Calculated properties

Compound & Symmetry & System & Theory & Result & measured \\
\hline
Nb2MoIrO8 & Imm2, #44 & - & HSE & largest on-site spin moment 0.892 Bohr magnetons & - \\
Au2ZnSiSe4 & Pmn21, #31 & [001] axis strained uniaxially by -3% & GGA-PBEsol & V/N 22.9 Å³/atom & - \\
HoPo & I4/mmm & +3% biaxial strain in the (001) plane & PBEsol+SOC & electronic DOS in a window of about ±0.4 eV centered on the Fermi energy 2.413 states/eV per atom; largest on-site spin moment 3.172 Bohr magnetons; maximum absolute local orbital moment 3.818 Bohr magnetons & - \\
CsCl-type RhIn & Pm-3m, #221 & biaxially strained by +1% in the (110) plane & OFR2 & electronic DOS in a window of about ±0.2 eV centered on the Fermi energy 0.587 states/eV per atom; average electron speed at the Fermi level 3.860 10⁵ m/s; ΔE vs. the undeformed cell 1.864 meV atom⁻¹; half-trace of the in-plane stress tensor (compression negative) 2.105 GPa & - \\
U2PN2 & I4/mmm & - & BEEF-vdW & electronic DOS in a window of about ±0.2 eV centered on the Fermi energy 1.484 states/eV per atom; spin polarization P close to the Fermi level 99.25 %; largest on-site spin moment 1.597 Bohr magnetons & U2PN2 (P-3m1): ordered moment 1.7 μB (for U, 4.2 K) \\
SiSn & Pnnm & - & HSE & V/N 26.9 Å³/atom & - \\
NiGe & P63/mmc, #194 & - & r²SCAN & electronic DOS in a window of about ±0.2 eV centered on the Fermi energy 0.458 states/eV per atom; average electron speed at the Fermi level 7.089 10⁵ m/s; total energy with respect to the P213 structure -146.3 meV atom⁻¹ & - \\
Mn2B & I4/mcm, #140 & biaxially strained by +1.5% in the (001) plane & r2SCAN+rVV10 & electronic DOS in a window of about ±0.2 eV centered on the Fermi energy 0.779 states/eV per atom & - \\